GeSSe [P21/c] was studied in PET-OMat-S+D3(BJ) (machine-learned potential) (remark: without LO-TO splitting), where its highest zone-center phonon frequency equals 383 cm⁻¹. A Pb atom occupying an Al lattice site in AlAu4MgZn2 [R-3m, no. 166] (substitution level 1/4) was studied in vdW-DF2, where its density of states within about 0.4 eV of the Fermi level equals 0.268 states/eV per atom.